DFT results

crystal & symmetry & case & method & remark & a$_{iso}$ for calcium-43 [MHz] & anisotropic ⁴³Ca hyperfine constant b (A∥ = a + 2b) [MHz] \\
\hline
wurtzite AlN & P6$_{3}$mc & nearest-neighbor B$_{Al}$–Ca$_{Al}$ pair, charge +1, spin 1, about C1 symmetry, nucleus: Ca with 5 N at 2.18 to 2.92 Å, part of the defect, 2.92 Å from the atom with the most spin & PBEsol on HSE06 geometries & the isotropic part lacks core polarization & 1.81 & -3.15 \\
wurtzite GaN & P63mc & Ca on Ga's site next to S on N's site, charge +1, spin 1/2, about Cs symmetry, nucleus: Ca with 4 N at 2.18 to 2.53 Å and 1 S at 2.53 Å, part of the defect, 2.22 Å from the atom with the most spin & PBEsol on HSE06 geometries & the isotropic part lacks core polarization & 4.19 & -6.20 \\
beta-Ga$_{2}$O$_{3}$ & - & Ca$_{Ga}$ defect, charge +1, spin 1, on the Ga site with 6 O at a mean 2.00 Å, about C1 symmetry, nucleus: Ca with 6 O at 2.16 to 2.31 Å, part of the defect, 2.31 Å from the atom with the most spin & HSE06 & the isotropic part lacks core polarization & 1.63 & -0.33 \\
alpha-Al2O3 & R-3c & Ca on Al's site next to Si on Al's site, charge -1, spin 1/2, about C1 symmetry, nucleus: Ca with 6 O at 2.06 to 2.29 Å, part of the defect, 3.1 Å from the atom with the most spin & PBEsol on HSE06 geometries & this charge is never the stable one; the isotropic part lacks core polarization & -0.56 & -0.09 \\
cubic Y2O3 & Ia-3 & Ca on Y's site, charge 0, spin 1/2, on the Y site with 6 O at a mean 2.28 Å, about C1 symmetry, nucleus: Ca with 6 O at 2.29 to 2.52 Å, part of the defect, 2.52 Å from the atom with the most spin & r2SCAN on HSE06 geometries & a lower, rearranged state exists; the isotropic part lacks core polarization & 1.50 & -0.57 \\